Compound, Symmetry, Method, Average bond length from Sc to its 6 closest atoms [angstrom], Average bond length from Y to its 6 closest atoms [angstrom]
Ta2ScYO8, "P2, #3", DFT-PBEsol, 2.139, 2.246